First-principles data

According to r²SCAN shifted to the HSE06 gap, YSbO4 [P-1] has a n(589 nm) at 26° from c of 1.94, an index of refraction at 37° to the b-axis for a wavelength of 589 nm of 1.97 and an index of refraction at 15° to the a-axis for a wavelength of 589 nm of 1.99.
At the DFT-r2SCAN level, Bi4Ti3Ca [Fmmm] shows a formation energy of -0.5 eV atom⁻¹.
According to DFT-r2SCAN, Ba20Ga5Ir7O44 [Pm] has an electron DOS effective mass of 9.3 mₑ, a conduction band effective density of states Nc at 300 K of 7.2e+20 per cm³, a separation between the lowest conduction band and the next one of the same spin of 0.01 eV, a hole mass of 6.2 mₑ, a valence band DOS mass of 4.9 mₑ and an effective density of states at the valence band edge at 300 K of 2.7e+20 per cm³.
At the DFT-r2SCAN level, Zr4N3 [I4/mmm] shows a ρλ product along the least favorable axis of 15.0 ×10⁻¹⁶ Ω m².
According to DFT-r2SCAN, Au14AgMg [P4/mmm] has an unscreened Drude plasma frequency ħω_p of 7.45 eV, a smallest principal Drude plasma energy ħω_p of 7.38 eV, a plasmonic FOM (−Re ε/Im ε) at 633 nm of 4.7, a solar absorptivity of the opaque material of 20 %, a T_vis of a 10 nm film of 61 % and a width of the photon-energy range with hyperbolic dispersion of 0.00 eV.
At the r²SCAN+U level, Ni3Mn3Te2O16 [Cm] shows a mean Bader charge on nickel atoms of 1.44 e, a mean Bader charge on manganese atoms of 2.01 e, a mean Bader charge on tellurium atoms of 3.39 e and a mean Bader charge on oxygen atoms of -1.07 e.
At the DFT-r2SCAN level, Mo7V3 [C2/m] shows a g(EF) of 0.47 per eV per atom.
According to r²SCAN+rVV10, YYbCl6 [C2] has a ΔE_hull of 15 meV atom⁻¹, an energy of cohesion of 4.35 eV atom⁻¹, a volumetric mass density of 3.38 g/cm^3 and a ΔHf (incl. SOC) of -2.551 eV atom⁻¹.